Computed values

compound, space group, case, method, remark, change in the work function from the clean surface's [eV]
Co, Fm-3m, "adsorbed atomic F on the (111) surface, unreconstructed, with the B step (close-packed, with a triangular microfacet), on the vicinal (332) surface with terraces 11.3 Å wide, one F per 7.3 Å of step, with F in the terrace's middle, in an fcc hollow, bonded to 3 Co of the terrace", PBEsol, converged only to about 0.04 eV, 0.09